DFT results

With HSE06, we obtain for a Ti vacancy in a stack of monoclinic HfO2(010) between TiN(001) electrodes with 3.7 more O per nm² (4.2 Å deep in the electrode from interface 1, site with 6 N nearest neighbours, areal density 9.4×10¹³ cm⁻²) (remark: one site in one model; only its sign was checked against measurements) an electron barrier shift (positive for an increase in effective work function) of 0.00 eV.
With LAK, we obtain for interstitial F in a stack of amorphous HfO₂ between W(110) electrodes with 6.2 more O per nm² (at interface 1, 2.2 Å away from the last atomic plane of the electrode, 8.8×10¹³ cm⁻²) (remark: one site in one model; only its sign was checked against measurements) an electron barrier shift (positive for an increase in effective work function) of 0.01 eV.
Calculations on Al on N's site in a stack of orthorhombic Hf0.5Zr0.5O2 between TiN(111) electrodes (in the electrode's outer plane at interface 1, at a site bonded to 6 Ti, 6.3×10¹³ per cm²) with PBEsol (remark: one site in one model; the defect moves or rebonds away from this site; includes another atom's leaving its site; includes a wider rearrangement of the stack; the oxide holds a little charge at the Fermi level; only its sign was checked against measurements) yield an electron barrier shift (positive for an increase in effective work function) of 0.03 eV.
With HSE06, we obtain for interstitial F in a stack of amorphous SiO₂ between Ru(0001) electrodes with 1.1 more O per nm² (in the electrode, 3.5 Å from interface 2, 10.5×10¹³ cm⁻²) (remark: one site in one model; run without spin; only its sign was checked against measurements) an electron barrier shift (positive for an increase in effective work function) of -0.01 eV.
Calculations on substitutional H at the O site in amorphous HfO₂ between two Ru(0001) electrodes (1.0 Å from the outermost atomic plane of the electrode at interface 1, coordinated by 3 Hf and 1 Ru, 10.5×10¹³ cm⁻²) with LAK (remark: one site in one model; the defect moves or rebonds away from this site; only its sign was checked against measurements) yield an electron barrier shift (positive for an increase in effective work function) of -0.20 eV.
Calculations on the C_O substitution in the TaN(001)/amorphous HfO₂/TaN(001) sandwich containing 4.8 extra O per nm² (2.0 Å from the outermost atomic plane of the electrode at interface 1, coordinated by 2 Hf and 1 Ta, 8.0×10¹³ cm⁻²) with LAK (remark: one site in one model; only its sign was checked against measurements) yield an electron barrier shift (positive for an increase in effective work function) of 0.07 eV.
With PBEsol, we obtain for interstitial N in a W(001)/orthorhombic Hf₀.₅Zr₀.₅O₂/W(001) stack (at interface 1, 1.5 Å away from the last atomic plane of the electrode, 7.5×10¹³ cm⁻²) (remark: one site in one model; another form of the defect shifts it differently; the oxide holds a little charge at the Fermi level; only its sign was checked against measurements) an electron barrier shift (positive for an increase in effective work function) of -0.08 eV.
With r²SCAN, we obtain for a Mo vacancy in a stack of amorphous Al2O3 between Mo(110) electrodes with 6.2 more O per nm² (electrode surface layer at interface 1, local coordination 6×Mo + 3×O, areal concentration 8.9×10¹³ cm⁻²) (remark: one site in one model; only its sign was checked against measurements) an electron barrier shift (positive for an increase in effective work function) of 0.22 eV.
With PBEsol, we obtain for Al replacing Hf in the Ti₃AlC(001)/m-HfO₂(001)/Ti₃AlC(001) MIM stack (2.8 Å from the outer electrode plane, interface 1, nearest neighbours 6 O, 7.5×10¹³ per cm²) (remark: one site in one model; the oxide holds a little charge at the Fermi level; only its sign was checked against measurements) an electron barrier shift (positive for an increase in effective work function) of 0.14 eV.
Calculations on C at N's lattice site in an m-ZrO₂(010) stack between TiN(001) electrodes, excess O 5.5 nm⁻² (interface 1, electrode-side interfacial plane, coordination 5 Ti, 9.2×10^13 cm^-2) with LAK (remark: one site in one model; only its sign was checked against measurements) yield an electron barrier shift (positive for an increase in effective work function) of 0.06 eV.
With r²SCAN, we obtain for the H_O substitution in the TiN(001)/amorphous Al₂O₃/TiN(001) sandwich containing 5.2 extra O per nm² (1.8 Å from the outermost atomic plane of the electrode at interface 1, coordinated by 2 Al and 1 Ti, 8.6×10¹³ cm⁻²) (remark: one site in one model; only its sign was checked against measurements) an electron barrier shift (positive for an increase in effective work function) of -0.12 eV.
Calculations on Hf-site Al in O-enriched Mo(110)/m-HfO₂(010)/Mo(110) (+5.6 O/nm²) (7-fold O-coordinated site in m-HfO₂, 3.3 Å from the electrode's outermost plane at interface 1, 9.4×10¹³ cm⁻²) with r²SCAN (remark: one site in one model; includes another atom's leaving its site; only its sign was checked against measurements) yield an electron barrier shift (positive for an increase in effective work function) of 0.05 eV.
With PBEsol, we obtain for substitutional C at the O site in amorphous HfO₂ between two Pt(111) electrodes (1.2 Å from the outermost atomic plane of the electrode at interface 1, coordinated by 2 Hf and 1 Pt, 9.9×10¹³ cm⁻²) (remark: one site in one model; the defect moves or rebonds away from this site; includes another atom's leaving its site; includes a wider rearrangement of the stack; only its sign was checked against measurements) an electron barrier shift (positive for an increase in effective work function) of 0.06 eV.
Calculations on V_O in an Mo(110)/a-SiO₂/Mo(110) stack with 1.8 extra O atoms per nm² (distance to the outermost electrode plane 3.6 Å, interface 2, in am-SiO₂, coordination 2 Si, sheet density 8.9×10¹³ cm⁻²) with HSE06 (remark: one site in one model; includes a wider rearrangement of the stack; another form of the defect shifts it differently; only its sign was checked against measurements) yield an electron barrier shift (positive for an increase in effective work function) of 0.05 eV.
Calculations on interstitial-type O defect in an electrode/dielectric/electrode stack of Ru(0001) and amorphous Al₂O₃ (at interface 1, 1.4 Å away from the last atomic plane of the electrode, 10.5×10¹³ cm⁻²) with HSE06 (remark: one site in one model; includes a wider rearrangement of the stack; run without spin; only its sign was checked against measurements) yield an electron barrier shift (positive for an increase in effective work function) of -0.18 eV.